First-principles data

compound; case; theory; remark; uncorrected energy cost of removing oxygen from the stoichiometric interface, with O2 at 0 K as reference [eV per O removed]
shorted metal-ferroelectric-metal structure of Pca2_1 Hf0.5Zr0.5O2(001) with Ti-terminated TiN(111) as top and bottom electrodes; 8 cation planes thick, ordered alloy, rock-salt TiN strained to fit the film, abrupt single-domain model, polarization counted from cubic fluorite, with 1 O removed for each outermost cation at its top interface, polarized toward the top interface; LDA on r2SCAN+rVV10 geometries; "not checked against measurements; an energy is sensitive to spin; the reference film became distorted at an interface; includes any change in the interface's reconstruction"; 5.93